{"compound": "isolated slab with 6 metal-atom layers built from bulk ferroelectric Pca21 HfO2 in the (001) orientation", "system": "polar axis c, with 1 × (O²⁻ added on the positive face and O²⁻ taken off on the negative face) per 26 Å² cell, faces named by its polarization as cut", "method": "r²SCAN+rVV10", "remark": "not checked against measurements; the film left that phase as it relaxed, and what it became depends on the search", "interplanar spacing of cation planes 1 and 2, indexed from the surface the polarization points toward [angstrom]": 2.634, "interplanar spacing of cation planes 2 and 3, indexed from the surface the polarization points toward [angstrom]": 2.622, "interplanar spacing of cation planes 3 and 4, indexed from the surface the polarization points toward [angstrom]": 2.616, "interplanar spacing of cation planes 4 and 5, indexed from the surface the polarization points toward [angstrom]": 2.622, "interplanar spacing of cation planes 5 and 6, indexed from the surface the polarization points toward [angstrom]": 2.634}
{"compound": "a free-standing (010) film of 6 cation layers cut from monoclinic (P21/c) ZrO2", "system": "at +3% biaxial strain, bare", "method": "r²SCAN+rVV10", "remark": "not checked against measurements", "interlayer separation Δz between cation planes 1 and 2 (plane 1 at the surface, two-face average) [angstrom]": 2.386, "interlayer separation Δz between cation planes 2 and 3 (plane 1 at the surface, two-face average) [angstrom]": 2.677, "interlayer separation Δz between cation planes 3 and 4 (plane 1 at the surface, two-face average) [angstrom]": 2.566}